amorphous InGaZnO4 of low density (4.75 g/cm³), O atom (bonded to 2 In and 1 Ga; 3.12 Å from the defect) at an O vacancy (charge 0; the missing O was bonded to 1 In, 1 Ga and 1 Zn; nearest metals In at 1.7 Å, Ga at 1.7 Å, Zn at 2.4 Å, Ga at 3.0 Å and Zn at 3.7 Å) by r2SCAN meta-GGA (remark: such values missed their lab check; a learned potential made the glass; the sign means little, as η is near 1) => electric quadrupole coupling constant C_Q of the O-17 nucleus -4.88 MHz, asymmetry parameter of the nuclear quadrupole interaction 0.92
alpha-Al2O3 (space group R-3c), C on O's site next to La on Al's site, charge 0, C1 symmetry, local vibrational mode: the highest of 2 by r2SCAN meta-GGA (remark: its lab check passed, but had no case like this) => harmonic isotopic shift Δν relative to ¹²C on ¹³C labeling of the defect's C atom -28.4 cm^-1
dried amorphous SiO₂ surface with strained, exposed Si and a free OH density of 1.4 nm⁻², surface O atom (bonded to Si, and to Si of the adsorbate; 2.5 Å below the adsorbate-free surface's top heavy atom) beside reacted trisilylamine (split into H6NSi2 (on Si) and SiH3 (on O)), adsorbed at a surface density of 0.69 × 10¹⁴ per cm² by PBEsol ΔSCF on r2SCAN+rVV10 geometries (remark: its lab check passed, but had no case like this; one small patch, and a learned potential made the glass; the surface is metastable, as it has a lower form; other products may be lower) => EB(O 1s) (adsorbate-free surface E_vac = 0, calibrated to one experimental line) 537.78 eV, XPS chemical shift of O 1s from the substrate component -0.40 eV
diamond cubic Si, substitutional Fe atom (Fe_Si), charge +1, spin 3/2, about Cs symmetry, nucleus: Si with 4 Si at 2.32 to 2.36 Å, 3.95 Å from the atom with the most spin, mean of 2 alike by PBEsol on HSE06 geometries (remark: not fully relaxed; another electronic state than HSE06's; may be spin-contaminated; not a gapped ground state in this method; sensitive to the k-mesh; the isotropic part lacks core polarization) => isotropic HFCC of ²⁹Si -5.71 MHz, A_dip(²⁹Si) (A∥ = A_iso + 2A_dip) -1.54 MHz
Ge(111) with a full layer of Cl, one on each top Ge atom, etch step (*Ge)3GeCl + Cl2(g) → (*Ge)2GeCl2 + *GeCl (Cl2 breaking the Ge-Ge back bond), lateral cell area of 1.25 nm² by RPBE//r2SCAN+rVV10 (remark: not checked against measurements) => adsorption energy before reaction (negative if bound) 0.10 eV
zinc-blende Ge₀.₅Si₀.₅, substitutional P impurity at the Ge site (P_Ge), ordered structure, +1 charge state by r2SCAN meta-GGA => P–Si distance to the 4 nearest Si neighbors 2.36 Å, P–Si stretching force constant for the 4 nearest Si neighbors 5.4 eV/Å²
Mo/Mo₃Si(110) adlayer system with atomic Mo on the Si termination, simulation cell of 1.35 nm² in the surface plane by optB88-vdW//rev-vdW-DF2 (remark: not checked against measurements) => average formation energy per adsorbate at a coverage of 0.7 nm⁻², relative to bulk Mo 1.19 eV, average formation energy per adsorbate at a coverage of 17.7 nm⁻², relative to bulk Mo 0.40 eV
amorphous HfO₂ with 6.7 OH/nm², reaction OH* + tBuCOOH → O2CtBu* + H2O (tBuCOOH = pivalic acid), lateral cell area: 1.19 nm² by HSE06-D3(BJ)//r2SCAN+rVV10 (remark: not checked against measurements; one patch of a glass that a learned potential made; other bonds change too) => reaction energy to the adsorbed products, relative to the separated reactants -1.72 eV, ΔE_rxn (separated reactants → separated products) -0.53 eV, byproduct desorption energy, E_des 1.18 eV
amorphous In-Ga-Zn oxide (In:Ga:Zn = 3:1:1), H atom (neighbours Zn at 1.82 Å (which has 3 O), Zn at 1.98 Å (4 O); nearest O at 2.49 and 2.70 Å) with the most spin in its sphere at an O vacancy holding two H (charge +1; as two H on metals; the missing O was bonded to 1 In and 3 Zn; nearest metals Zn at 2.0 Å, Zn at 2.1 Å, In at 2.2 Å, Zn at 2.8 Å and Zn at 3.3 Å) by LAK on r2SCAN geometries (remark: a learned potential made the glass; the structure isn't a minimum in HSE06; this form is never the stable one in HSE06) => ¹H isotropic hyperfine coupling constant 553 MHz, principal value of A(¹H) with the smallest magnitude 551 MHz, middle eigenvalue of the ¹H hyperfine matrix (ordered by magnitude) 552 MHz, ¹H hyperfine coupling tensor principal component (largest in magnitude) 555 MHz
aqueous cleavage of the Si-O bond of SiH-O at a corner of the cage Si4O6, whose other corners bear H (a cluster model of hydrogen silsesquioxane) by acid hydrolysis with H3O⁺, explicit solvation by 3 further H2O, 1 mol dm⁻³ etchant, by an associative mechanism by ωB97M-V/SMD//B3LYP-D4 (remark: this method missed its lab check; probably too high, as the hydronium must stay beside the bond) => ΔE‡_elec(gas) contribution to ΔG‡ (25 °C) -12.3 kJ mol⁻¹, continuum solvation contribution to ΔG‡ at 25 °C 15.7 kJ mol⁻¹, ZPE correction to the activation free energy at 25 °C 2.3 kJ mol⁻¹, thermal correction to ΔH‡ at 25 °C (ZPE not included) -2.9 kJ mol⁻¹, ΔG‡ − ΔH‡ at 25 °C (entropic term, −TΔS‡) 59.8 kJ mol⁻¹
SiBr₂I(ads) → SiBr₂(ads) + I(ads) on Si-terminated tetragonal MoSi₂(112) by harmonic transition-state theory on r2SCAN+rVV10//rev-vdW-DF2 (remark: the same calculation in rev-vdW-DF2 missed its lab check on barriers; the saddle is mainly another motion than the bond's breaking) => log10 of the forward rate constant in s⁻¹ at 200 °C 11.0, log10 of the forward rate constant in s⁻¹ at 300 °C 11.2, log10 of the forward rate constant in s⁻¹ at 400 °C 11.3, log10(k_rev/s⁻¹) at 300 °C, per site at unit coverages 6.9
amorphous Si3N4 with 4.3 NH2 and 4.3 NH per nm², reaction N-H* + HfCl4 → N-HfCl3* + HCl at a full inhibitor layer of acetylacetone (enol) (bound by Hacac + NH2* → C5H7O2* + NH3; 3.4 per nm²), less one molecule per cell,, 1.16 nm² cell by ωB97M-V//r2SCAN+rVV10 (remark: not checked against measurements; its edge-sharing tetrahedra may be unusually reactive; one patch of a glass that a learned potential made; the separated products may be too high; the slab has a lower form) => ΔE_rxn (separated reactants → separated products) 0.29 eV